Relaxed structures from a DFT study of interstitial Mn at the perfect screw dislocation in Si (Fd-3m)

They can include metastable forms and reference structures, such as a clean host or a free molecule. Learned potentials proposed many of the starting structures, and made any amorphous part.

The defect in the dipole's cell (MnSi576, charge +1, net moment 4 μB), relaxed in r2SCAN:
577
Lattice="20.3435 -18.8596 1.9249 19.8426 18.8596 -1.9245 0 0 15.3992" pbc="T T T"
Si 28.89 9.816 -0.956
Si 13.284 8.967 -0.69
Si 26.658 9.073 -0.73
Si 13.278 6.61 -0.625
Si 15.504 9.771 -0.551
Si 24.413 13.01 -0.574
Si 17.764 5.876 -0.459
Si 24.439 5.927 -0.529
Si 19.975 9.039 -0.491
Si 22.196 9.845 -0.534
Si 15.507 12.129 -0.519
Si 22.191 12.203 -0.483
Si 19.982 6.683 -0.448
Si 17.724 12.932 -0.443
Si 17.791 3.522 -0.319
Si 17.704 15.287 -0.312
Si 19.914 16.106 -0.291
Si 13.57 -0.452 0.05
Si 15.735 0.364 -0.027
Si 39.055 0.388 0.016
Si 28.804 0.567 -0.014
Si 19.85 18.457 -0.043
Si 5.598 0.442 0.082
Si 24.643 -3.5 0.395
Si 13.504 -2.811 0.36
Si 5.487 2.786 0.359
Si 34.52 3.473 0.389
Si 26.865 -2.686 0.531
Si 32.292 2.659 0.514
Si 11.319 -3.701 0.644
Si 7.719 3.51 0.608
Si 11.307 -6.02 0.718
Si 7.711 5.884 0.703
Si 29.132 -6.669 0.836
Si 30.016 6.67 0.844
Si 30.022 9.03 0.92
Si 9.055 -6.685 1.044
Si 9.925 6.653 1.05
Si 9.924 9.017 0.969
Si 31.34 -5.893 1.181
Si 27.762 3.653 1.227
Si 27.77 5.983 1.169
Si 12.158 9.767 1.186
Si 25.546 9.851 1.239
Si 31.345 -3.496 1.271
Si 14.41 5.844 1.345
Si 25.546 12.215 1.301
Si 6.765 -2.664 1.379
Si 12.204 2.678 1.35
Si 16.632 6.644 1.44
Si 23.323 6.708 1.406
Si 16.628 9.001 1.39
Si 23.319 9.065 1.374
Si 18.848 9.805 1.432
Si 14.38 12.913 1.391
Si 4.547 -3.487 1.5
Si 33.587 -2.806 1.53
Si 25.569 2.793 1.531
Si 14.425 3.486 1.492
Si 21.104 5.904 1.483
Si 18.841 12.161 1.475
Si 21.059 12.968 1.465
Si 10.286 -0.549 1.604
Mn 30.377 -0.539 1.559
Si 18.916 2.736 1.639
Si 21.127 3.548 1.616
Si 21.032 15.322 1.605
Si 33.443 -0.464 1.817
Si 23.359 -0.38 1.921
Si 2.197 0.418 1.907
Si 12.405 0.354 1.884
Si 18.987 0.386 1.906
Si 25.534 0.438 1.86
Si 35.683 0.375 1.915
Si 16.781 -0.432 1.956
Si 6.678 -0.339 2.028
Si 19.157 -16.12 2.182
Si 21.37 -15.305 2.203
Si 21.278 -3.539 2.21
Si 16.831 -2.784 2.187
Si 21.348 -12.949 2.333
Si 19.087 -6.7 2.338
Si 21.306 -5.894 2.349
Si 14.619 -3.588 2.291
Si 23.49 -2.724 2.258
Si 35.65 2.715 2.268
Si 4.362 3.576 2.285
Si 16.88 -12.22 2.373
Si 23.567 -12.147 2.408
Si 16.874 -9.861 2.423
Si 23.565 -9.788 2.441
Si 19.096 -9.057 2.381
Si 14.632 -5.943 2.42
Si 14.653 -13.022 2.463
Si 25.786 -6.624 2.515
Si 10.155 -2.773 2.512
Si 12.414 -9.09 2.622
Si 25.786 -8.981 2.578
Si 12.416 -6.741 2.63
Si 28.025 -3.484 2.58
Si 31.144 3.479 2.564
Si 28.024 -5.858 2.703
Si 8.814 2.868 2.655
Si 31.148 5.848 2.696
Si 8.712 0.562 2.932
Si 28.893 9.828 2.9
Si 7.935 -5.866 3.036
Si 11.059 5.85 3.042
Si 32.506 -6.737 3.101
Si 28.773 0.537 3.117
Si 28.9 2.853 3.089
Si 26.663 6.712 3.15
Si 26.664 9.071 3.14
Si 7.947 -3.497 3.155
Si 30.219 -2.724 3.248
Si 11.062 3.483 3.183
Si 13.283 6.635 3.227
Si 13.279 8.997 3.159
Si 24.439 5.932 3.328
Si 15.505 9.78 3.297
Si 22.192 9.838 3.313
Si 15.5 12.136 3.328
Si 24.409 13 3.264
Si 17.757 5.869 3.388
Si 19.976 6.677 3.397
Si 19.971 9.033 3.355
Si 22.188 12.196 3.364
Si 17.719 12.94 3.406
Si 34.719 -3.591 3.451
Si 3.397 -2.718 3.482
Si 15.564 2.698 3.474
Si 17.78 3.513 3.526
Si 24.456 3.578 3.455
Si 17.699 15.296 3.54
Si 36.929 -2.784 3.551
Si 22.245 2.768 3.562
Si 19.91 16.109 3.563
Si 3.244 -0.377 3.82
Si 26.718 -0.376 3.787
Si 36.866 -0.431 3.785
Si 15.605 0.356 3.83
Si 22.295 0.417 3.829
Si 39.077 0.388 3.831
Si 19.835 18.459 3.825
Si 13.38 -0.459 3.931
Si 20.104 -0.403 3.857
Si 5.409 0.437 3.898
Si 32.476 0.367 3.895
Si 22.495 -16.092 4.101
Si 18.031 -15.343 4.139
Si 17.95 -3.569 4.127
Si 20.161 -2.754 4.105
Si 24.624 -3.501 4.248
Si 13.49 -2.803 4.209
Si 5.474 2.796 4.209
Si 18.005 -12.987 4.277
Si 24.688 -12.93 4.335
Si 20.226 -12.181 4.267
Si 20.218 -9.824 4.308
Si 15.754 -6.727 4.332
Si 22.431 -6.664 4.3
Si 17.972 -5.924 4.257
Si 34.52 3.493 4.257
Si 13.536 -12.243 4.436
Si 15.756 -9.084 4.364
Si 22.441 -9.021 4.351
Si 24.653 -5.859 4.398
Si 26.845 -2.695 4.384
Si 30.371 -0.524 4.385
Si 32.295 2.694 4.4
Si 26.911 -12.149 4.506
Si 13.537 -9.889 4.501
Si 26.911 -9.793 4.519
Si 11.258 -3.525 4.458
Si 7.659 3.685 4.494
Si 11.266 -5.9 4.555
Si 7.67 6.004 4.568
Si 29.146 -6.681 4.691
Si 30.016 6.652 4.69
Si 29.14 -9.041 4.764
Si 9.93 9.025 4.82
Si 30.019 9.016 4.764
Si 9.051 -6.667 4.902
Si 9.923 6.667 4.894
Si 31.397 -6.006 5.008
Si 27.797 5.894 5.035
Si 31.431 -3.679 5.1
Si 27.801 3.523 5.127
Si 12.16 9.774 5.059
Si 25.532 9.871 5.085
Si 6.773 -2.695 5.199
Si 12.214 2.649 5.227
Si 14.409 5.833 5.191
Si 16.627 9 5.236
Si 23.313 9.067 5.224
Si 25.532 12.226 5.153
Si 4.552 -3.503 5.338
Si 14.433 3.47 5.345
Si 21.096 5.908 5.332
Si 16.631 6.641 5.289
Si 23.314 6.711 5.256
Si 18.849 9.806 5.28
Si 18.844 12.163 5.321
Si 14.387 12.91 5.25
Si 21.064 12.972 5.312
Si 33.615 -2.804 5.384
Si 25.574 2.785 5.385
Si 8.69 0.532 5.453
Si 18.907 2.737 5.484
Si 21.118 3.553 5.463
Si 21.041 15.329 5.451
Si 33.68 -0.451 5.706
Si 6.571 -0.372 5.733
Si 18.97 0.385 5.73
Si 25.646 0.441 5.702
Si 16.78 -0.433 5.758
Si 23.434 -0.376 5.775
Si 2.198 0.416 5.802
Si 35.841 0.369 5.775
Si 12.301 0.324 5.877
Si 19.165 -16.123 6.025
Si 21.378 -15.314 6.047
Si 16.824 -2.784 6.027
Si 14.614 -3.594 6.135
Si 21.283 -3.533 6.065
Si 23.497 -2.719 6.119
Si 35.68 2.708 6.11
Si 4.359 3.573 6.14
Si 21.353 -12.958 6.18
Si 16.883 -12.211 6.227
Si 19.098 -9.051 6.234
Si 19.09 -6.695 6.192
Si 21.309 -5.889 6.202
Si 14.661 -13.011 6.326
Si 23.572 -12.156 6.258
Si 16.877 -9.854 6.276
Si 23.563 -9.801 6.29
Si 14.631 -5.948 6.261
Si 12.407 -9.089 6.445
Si 25.791 -9.021 6.422
Si 12.408 -6.731 6.432
Si 25.782 -6.66 6.36
Si 28.006 -3.521 6.422
Si 8.822 2.755 6.361
Si 31.122 3.483 6.442
Si 10.164 -2.882 6.505
Si 28.009 -5.883 6.551
Si 31.136 5.854 6.556
Si 28.89 9.817 6.743
Si 10.267 -0.577 6.781
Si 30.413 -0.626 6.838
Si 7.918 -5.862 6.893
Si 11.042 5.846 6.885
Si 32.51 -6.732 6.991
Si 7.916 -3.496 7.033
Si 30.259 -2.933 6.964
Si 11.03 3.478 7.005
Si 26.648 6.732 6.959
Si 13.285 8.965 7.006
Si 26.655 9.08 6.966
Si 28.912 2.755 7.064
Si 13.279 6.61 7.072
Si 15.505 9.769 7.147
Si 24.411 13.011 7.124
Si 17.762 5.877 7.239
Si 24.435 5.93 7.171
Si 19.98 6.684 7.25
Si 19.973 9.041 7.207
Si 22.194 9.846 7.165
Si 15.508 12.126 7.179
Si 22.189 12.205 7.216
Si 34.724 -3.597 7.306
Si 3.415 -2.719 7.324
Si 15.58 2.708 7.333
Si 24.446 3.575 7.302
Si 17.725 12.932 7.256
Si 36.931 -2.784 7.412
Si 22.234 2.768 7.405
Si 17.79 3.523 7.38
Si 17.707 15.286 7.389
Si 19.916 16.105 7.411
Si 32.444 0.328 7.606
Si 22.272 0.416 7.648
Si 13.57 -0.452 7.748
Si 3.369 -0.376 7.679
Si 20.07 -0.403 7.691
Si 26.656 -0.38 7.72
Si 36.897 -0.435 7.68
Si 15.734 0.366 7.671
Si 39.078 0.389 7.707
Si 19.852 18.456 7.66
Si 5.595 0.441 7.78
Si 22.491 -16.091 7.96
Si 18.046 -15.335 7.985
Si 17.94 -3.565 7.974
Si 20.15 -2.753 7.952
Si 28.767 0.542 8.002
Si 18.015 -12.982 8.124
Si 20.233 -12.178 8.113
Si 22.434 -6.665 8.149
Si 17.964 -5.921 8.107
Si 24.636 -3.51 8.098
Si 13.504 -2.81 8.059
Si 5.486 2.785 8.058
Si 34.532 3.477 8.092
Si 24.689 -12.931 8.195
Si 20.222 -9.823 8.156
Si 15.751 -9.081 8.216
Si 22.443 -9.021 8.198
Si 15.745 -6.724 8.184
Si 24.656 -5.867 8.243
Si 26.857 -2.703 8.243
Si 32.314 2.656 8.217
Si 13.525 -12.228 8.29
Si 13.523 -9.863 8.349
Si 11.319 -3.7 8.343
Si 7.718 3.507 8.308
Si 26.905 -12.133 8.405
Si 26.907 -9.784 8.397
Si 11.307 -6.019 8.418
Si 7.71 5.881 8.403
Si 29.147 -6.684 8.541
Si 30.014 6.675 8.544
Si 29.143 -9.045 8.619
Si 30.022 9.034 8.619
Si 9.055 -6.684 8.743
Si 9.926 9.009 8.672
Si 9.925 6.647 8.751
Si 31.374 -5.948 8.884
Si 27.75 3.687 8.933
Si 27.763 6.007 8.866
Si 12.164 9.743 8.894
Si 25.543 9.858 8.936
Si 31.383 -3.592 8.974
Si 12.204 2.679 9.05
Si 14.408 5.848 9.046
Si 25.544 12.22 8.999
Si 6.763 -2.664 9.078
Si 16.632 6.645 9.14
Si 23.32 6.711 9.105
Si 16.626 9.001 9.09
Si 23.317 9.068 9.073
Si 18.847 9.806 9.133
Si 14.385 12.901 9.094
Si 4.544 -3.486 9.2
Si 33.598 -2.813 9.231
Si 25.566 2.795 9.23
Si 14.424 3.489 9.193
Si 21.101 5.906 9.183
Si 18.84 12.161 9.177
Si 21.057 12.968 9.166
Si 10.286 -0.548 9.302
Si 18.913 2.737 9.339
Si 21.123 3.55 9.316
Si 21.03 15.322 9.307
Si 33.546 -0.465 9.516
Si 23.333 -0.381 9.623
Si 2.198 0.417 9.61
Si 12.405 0.355 9.583
Si 18.98 0.387 9.609
Si 25.499 0.436 9.553
Si 35.748 0.362 9.612
Si 16.776 -0.43 9.657
Si 6.674 -0.339 9.728
Si 19.165 -16.119 9.879
Si 21.374 -15.304 9.901
Si 21.275 -3.54 9.91
Si 16.83 -2.783 9.887
Si 21.35 -12.949 10.032
Si 19.087 -6.7 10.038
Si 21.305 -5.894 10.049
Si 14.618 -3.588 9.99
Si 23.485 -2.723 9.957
Si 35.67 2.707 9.962
Si 4.362 3.574 9.985
Si 16.885 -12.217 10.073
Si 23.568 -12.148 10.108
Si 16.876 -9.859 10.123
Si 23.565 -9.791 10.14
Si 19.098 -9.056 10.081
Si 14.631 -5.942 10.12
Si 14.662 -13.02 10.164
Si 25.787 -6.632 10.213
Si 10.155 -2.772 10.211
Si 12.414 -9.087 10.322
Si 25.784 -8.987 10.277
Si 12.417 -6.739 10.33
Si 28.035 -3.505 10.278
Si 31.157 3.493 10.252
Si 28.025 -5.871 10.4
Si 8.813 2.867 10.355
Si 31.155 5.857 10.393
Si 28.788 0.574 10.494
Si 8.71 0.562 10.632
Si 28.892 9.833 10.598
Si 7.935 -5.865 10.734
Si 11.059 5.848 10.745
Si 32.519 -6.771 10.811
Si 28.911 2.878 10.772
Si 26.655 6.73 10.845
Si 26.66 9.084 10.838
Si 7.947 -3.496 10.854
Si 30.261 -2.819 10.882
Si 11.061 3.481 10.884
Si 13.283 6.632 10.935
Si 13.279 8.994 10.872
Si 24.437 5.936 11.026
Si 15.506 9.776 11.001
Si 22.192 9.839 11.014
Si 15.501 12.131 11.032
Si 24.41 12.999 10.966
Si 34.722 -3.604 11.146
Si 17.756 5.869 11.089
Si 19.976 6.678 11.098
Si 19.971 9.034 11.056
Si 22.188 12.196 11.064
Si 17.719 12.939 11.111
Si 3.396 -2.718 11.184
Si 15.563 2.699 11.175
Si 17.779 3.513 11.227
Si 24.452 3.581 11.152
Si 17.695 15.295 11.245
Si 36.93 -2.789 11.255
Si 22.242 2.77 11.261
Si 19.906 16.108 11.267
Si 26.769 -0.337 11.427
Si 3.241 -0.378 11.524
Si 36.882 -0.436 11.499
Si 15.604 0.357 11.532
Si 22.285 0.42 11.532
Si 32.543 0.371 11.526
Si 39.086 0.385 11.545
Si 19.832 18.457 11.538
Si 13.38 -0.458 11.632
Si 20.098 -0.402 11.56
Si 5.406 0.437 11.601
Si 30.441 -0.582 11.66
Si 22.495 -16.093 11.802
Si 18.041 -15.34 11.838
Si 17.95 -3.568 11.826
Si 20.161 -2.753 11.805
Si 24.635 -3.487 11.941
Si 13.49 -2.802 11.909
Si 5.473 2.795 11.911
Si 34.533 3.495 11.945
Si 18.012 -12.984 11.976
Si 24.687 -12.932 12.035
Si 20.231 -12.177 11.967
Si 20.222 -9.82 12.008
Si 22.444 -9.017 12.05
Si 15.755 -6.724 12.032
Si 22.437 -6.658 11.998
Si 17.973 -5.923 11.957
Si 13.542 -12.236 12.133
Si 15.759 -9.08 12.064
Si 24.659 -5.85 12.093
Si 26.855 -2.664 12.054
Si 32.315 2.69 12.074
Si 26.91 -12.152 12.206
Si 13.54 -9.884 12.2
Si 26.909 -9.798 12.218
Si 11.258 -3.524 12.158
Si 7.658 3.685 12.195
Si 11.266 -5.898 12.254
Si 7.669 6.004 12.269
Si 29.143 -6.692 12.389
Si 30.02 6.661 12.383
Si 29.138 -9.049 12.465
Si 9.928 9.025 12.522
Si 30.021 9.023 12.462
Si 9.051 -6.664 12.601
Si 9.922 6.666 12.596
Si 31.397 -6.037 12.711
Si 27.797 5.913 12.72
Si 31.416 -3.72 12.776
Si 27.798 3.55 12.789
Si 12.155 9.779 12.772
Si 25.532 9.871 12.789
Si 6.774 -2.696 12.899
Si 12.214 2.648 12.928
Si 14.41 5.831 12.896
Si 16.628 8.998 12.939
Si 23.314 9.067 12.925
Si 25.532 12.225 12.855
Si 4.552 -3.503 13.039
Si 14.433 3.468 13.048
Si 21.097 5.907 13.032
Si 16.632 6.639 12.991
Si 23.315 6.71 12.957
Si 18.85 9.804 12.982
Si 18.846 12.161 13.023
Si 14.383 12.908 12.954
Si 21.065 12.971 13.013
Si 33.595 -2.833 13.073
Si 25.579 2.793 13.077
Si 8.691 0.532 13.153
Si 18.907 2.737 13.185
Si 21.118 3.553 13.163
Si 21.042 15.328 13.152
Si 33.65 -0.48 13.381
Si 6.572 -0.372 13.433
Si 18.971 0.386 13.434
Si 25.676 0.449 13.365
Si 16.78 -0.433 13.46
Si 23.455 -0.369 13.46
Si 2.197 0.415 13.51
Si 35.813 0.359 13.479
Si 12.3 0.323 13.578
Si 19.167 -16.124 13.727
Si 21.378 -15.313 13.749
Si 16.825 -2.783 13.727
Si 14.615 -3.592 13.835
Si 21.289 -3.529 13.763
Si 23.505 -2.712 13.812
Si 35.672 2.702 13.808
Si 4.359 3.575 13.841
Si 21.354 -12.957 13.881
Si 16.888 -12.208 13.924
Si 19.101 -9.048 13.933
Si 19.093 -6.692 13.892
Si 21.313 -5.885 13.9
Si 14.667 -13.008 14.021
Si 23.573 -12.154 13.958
Si 16.88 -9.851 13.975
Si 23.564 -9.798 13.989
Si 14.632 -5.946 13.96
Si 12.409 -9.084 14.143
Si 25.791 -9.017 14.12
Si 12.409 -6.728 14.131
Si 25.782 -6.654 14.055
Si 27.995 -3.504 14.096
Si 30.335 -0.583 14.115
Si 8.822 2.755 14.061
Si 31.147 3.502 14.113
Si 28.006 -5.87 14.239
Si 10.164 -2.882 14.204
Si 31.144 5.867 14.248
Si 10.267 -0.577 14.482
Si 7.918 -5.862 14.594
Si 30.24 -2.871 14.594
Si 11.042 5.846 14.586
Si 32.5 -6.72 14.705
Si 7.917 -3.497 14.733
Si 28.931 2.814 14.704
Si 11.03 3.478 14.705
Si 26.654 6.722 14.662
Si 34.711 -3.599 15.001
Si 3.416 -2.719 15.025
Si 15.581 2.705 15.034
Si 24.451 3.572 14.999
Si 36.918 -2.784 15.116
Si 22.239 2.767 15.104
Si 32.343 0.335 15.237
Si 22.293 0.415 15.342
Si 3.374 -0.376 15.381
Si 20.085 -0.402 15.39
Si 26.68 -0.36 15.405
Si 36.861 -0.435 15.39
Si 22.49 -16.091 15.663
Si 18.041 -15.339 15.685
Si 17.944 -3.563 15.673
Si 20.156 -2.752 15.651
Si 18.013 -12.984 15.824
Si 20.232 -12.178 15.813
Si 22.437 -6.661 15.848
Si 17.967 -5.919 15.806
Si 24.69 -12.929 15.895
Si 20.223 -9.822 15.856
Si 15.755 -9.077 15.914
Si 22.445 -9.018 15.898
Si 15.747 -6.721 15.883
Si 24.661 -5.859 15.94
Si 13.532 -12.219 15.984
Si 13.527 -9.857 16.047
Si 26.905 -12.129 16.105
Si 26.906 -9.777 16.096
Si 29.142 -9.035 16.317
